First-principles data

Experimentally, HfO2 (phase not stated) at ambient pressure has a band gap of 5.8 eV (approximate). GW (G₀W₀@PBE) gives cubic HfO2 (6 GPa) a computed VBM–CBM gap of 5.2 eV.
In experiments on unstrained GeTe (R3m), the optical gap is 0.5 eV. WC predicts that α-GeTe (R3m) (+3% biaxial strain in the (0001) plane, other dimensions held) has a computed VBM–CBM gap of 0.7 eV.
RPBE predicts that W4Se5Te3 (P3m1) (-0.5% uniaxial strain along [1-100]) has a computed VBM–CBM gap of 0.6 eV.
HSE03 gives Ge1 O8 Si1 Sn2 (Cmm2) (biaxially strained by +3% in the (010) plane) a computed VBM–CBM gap of 2.1 eV.